Crystal & System & Method & Remark & Zinc-67 quadrupolar coupling C_Q [MHz] \\
\hline
amorphous form of InGaZnO$_{4}$ & Zn atom (bonded to 4 O at 1.90 to 2.25 Å), defect-free, quenched sample 4 & r2SCAN with semicore states & such values missed their lab check; a learned potential made the glass; the sign means little, as η is near 1 & -28.6 \\